formula  symmetry  method  mass per unit volume [g/cm³]  energy above the convex hull of competing phases [meV/atom]  E_coh per atom [eV/atom]
LiScS₂  #156  r2SCAN  2.46  32  4.87